## (11-20)-oriented rhombohedral La2CoSi surface [R3m, #160], 10.1 Å thin film
MVS results
density of states within about 0.2 eV of the Fermi level: 0.802 states/eV per atom

## (010)-oriented orthorhombic Ag2AsS3 surface [Imm2, #44], 11.4 Å thin film
DFT (LDA) results
density of states within about 0.2 eV of the Fermi level: 0.371 states/eV per atom

## (10-10)-oriented rhombohedral Ru3PtGa4 surface [R-3m, #166], 6.1 Å thin film
GAM results
density of states within about 0.2 eV of the Fermi level: 0.865 states/eV per atom

## (10-10)-oriented hexagonal Mg3ZnAl3Ge2 surface [P-62m, #189], 11.7 Å thin film
DFT-r2SCAN results
remark: doubtful
density of states within about 0.2 eV of the Fermi level: 0.253 states/eV per atom

## (110)-oriented Heusler Rh2CuSn surface, 4.3 Å thin film
DFT-PBEsol results
density of states within about 0.2 eV of the Fermi level: 1.215 states/eV per atom

## Fe2Co3, (0001) slab, approximately 10 Å thick, {111} in cubic notation, with ruthenium replacing the outermost iron
DFT-r2SCAN results
density of states within about 0.2 eV of the Fermi level: 1.011 states/eV per atom
spin polarisation near the Fermi level: -18.17 %
largest spin moment on one atom: 1.906 μB

## PdAuCuSn2, (11-20) slab, around 9 Å in thickness, indices relative to the ordered structure's axes, outermost Sn exchanged for Bi
BEEF-vdW results
density of states within about 0.2 eV of the Fermi level: 0.398 states/eV per atom

## (10-10)-oriented hexagonal Sc3RhGa3Si2 surface [P-62m, #189], 17.0 Å thin film
DFT-HSE06 results
density of states within about 0.2 eV of the Fermi level: 0.258 states/eV per atom

## (0001)-oriented rhombohedral GaSb surface [R-3m, #166], 14.2 Å thin film
DFT-HSE06 results
density of states within about 0.2 eV of the Fermi level: 0.493 states/eV per atom

## (11-20)-oriented hexagonal La2Ni3Ge surface [P-6m2, #187], 8.2 Å thin film
r2SCAN+rVV10 results
density of states within about 0.2 eV of the Fermi level: 0.939 states/eV per atom

## tetragonal TiTa2Ru5Al2 [P4/mmm, #123]
DFT-r2SCAN results
density of states within about 0.2 eV of the Fermi level: 0.273 states/eV per atom

## TaVMoC2 [R3m], (11-20) surface, 9.1 Å film
DFT-PBEsol results
density of states within about 0.2 eV of the Fermi level: 0.690 states/eV per atom